First-principles data

According to DFT-PBEsol, AuAgIn2 (space group P3m1) (at 2 GPa) (remark: doubtful) has a Fermi-surface average of v_F of 9.619 10⁵ m/s.
At the rVV10 level, C20H28Br2O4 (space group P21/c) (remark: doubtful) shows a unit-cell edge length a of 6.986 angstrom.
At the DFT-PBEsol level, alpha-B (+1.6% [11-20] uniaxial strain) shows a harmonic average of the effective mass of holes over crystal directions of 0.285 mₑ, an E(ε) − E(0) of 1.964 meV atom⁻¹ and a uniaxial stress σ (positive in tension) of 6.354 GPa. Experimentally, unstrained B (β-rhombohedral, R-3m) has a hole mass of 1.8 m_e.
At the DFT-r2SCAN level, ordered Pd4Te0.5Se0.5 (space group C2) ((001)-plane biaxial strain: +2%) shows a volume of 16.2 Å^3/atom.
According to DFT-PBEsol, ordered Ga0.75Al0.25As (space group P3m1) has a calculated band gap E_g of 0.59 eV. As measured, Ga0.75Al0.25As (alloy, F-43m) has a band gap of 1.81 eV (film, 300 K, direct, reflectivity).
According to optPBE-vdW, scandium germanide (Sc2Ge3) (space group Immm) (remark: doubtful: it includes the strain energy of another functional's geometry) has a formation energy from the elements of -0.62 eV/atom.
According to HSEsol, C4H12Br4FeAs (space group F-43m) has a harmonic average of the effective mass of holes over crystal directions of 1.245 mₑ and a maximum site-projected spin moment of 3.989 μB.
According to DFT-r2SCAN, Cd4HfGeO8 (space group C2/m) has a volume of 13.5 Å^3/atom.
According to DFT-HSE06, scandium selenide (Sc2Se) (space group P-3m1) (remark: doubtful: it includes the strain energy of another functional's geometry) has a formation energy from the elements of -1.09 eV/atom.
At the DFT-PBEsol level, Ba2MgUO6 (space group Fm-3m) (+1% biaxial strain in the (111) plane) shows a volume of 14.7 Å^3/atom.
At the DFT-HSE06 level, AsBr2Ca3Cl (space group P4/mmm) shows a volume of 29.2 Å^3/atom.
According to DFT-PBEsol, titanium nickel silicide (TiNi2Si3) (space group R3m) (constrained to the VNi2Si3 lattice) has a DOS within ~0.2 eV of E_F of 0.319 states/eV per atom.
According to DFT-r2SCAN, Ba2ZnAsBi (space group P21/m) (-1% biaxial strain in the (010) plane) has an E(ε) − E(0) of 1.424 meV atom⁻¹ and a ⟨σ_∥⟩ (tension positive) of -0.566 GPa.
At the MACE-MPA-0 (machine-learned potential) level, Mn4GaGe3 (space group R3) shows a C44 of 72.23 GPa, a Hill-averaged Poisson ratio of 0.241, a longitudinal acoustic velocity (polycrystalline average) of 5.136 km s⁻¹, a v_t (polycrystal) of 2.999 km s⁻¹ and a Debye temperature (elastic) of 414.1 K.
At the DFT-PBEsol level, the Pt-Pd-Co compound Pt5PdCo6 (space group Immm) (ε_biax = +2.4% in the (001) plane, all other strains zero) shows a net spin moment of 1.14 μB/atom.
At the DFT-PBEsol level, ScVNO (space group P4/mmm) shows a DOS within ~0.4 eV of E_F of 0.378 states/eV per atom and a maximum site-projected spin moment of 1.934 μB.
According to MACE-MPA-0 (machine-learned potential), LiBaOH (space group P4/nmm) (remark: without LO-TO splitting) has a highest phonon wavenumber at q = 0 (without LO–TO splitting) of 882 1/cm.
According to DFT-r2SCAN, the Mn-Co-Ni compound MnCo4Ni4 (space group I4/mmm) has a bulk modulus of 199 GPa.
According to DFT-PBEsol, AlBN2 (space group P3m1) ((0001)-plane biaxial strain: +1.5%) has an E(ε) − E(0) of 5.985 meV atom⁻¹ and a ⟨σ_∥⟩ (tension positive) of 7.802 GPa.
At the DFT-PBEsol level, Be3Pb3S2Se4 (space group Cm) (remark: doubtful) shows an effective mass of electrons of 0.76 mₑ.
At the BEEF-vdW level, Li4Sr4As3P (space group Pm) (at 2 GPa) shows a harmonic average of the effective mass of holes over crystal directions of 0.338 mₑ.
At the evGW0@PBEsol level, AsCl3 (space group R-3) shows a calculated minimum direct band gap of 6.808 eV.
At the DFT-PBEsol level, ordered Sn0.45Ge0.15Si0.4 (space group C2) (+2% [001] uniaxial strain) shows an E(ε) − E(0) of 2.190 meV atom⁻¹ and a uniaxial stress σ (positive in tension) of 1.417 GPa.
At the rSCAN level, chalcopyrite AgGaTe2 (remark: doubtful: it includes the strain energy of another functional's geometry) shows a formation energy from the elements of -0.35 eV/atom. Experimentally, AgGaTe2 (I-42d) has a formation enthalpy of -140.2 kJ/mol.